* gaseous SnMe3(OMe)⁻, doublet, anion of: methoxotrimethyltin: ωB97X-D3(BJ) (remark: the ion is at best metastable) maximum C–Sn–O valence angle 168 degrees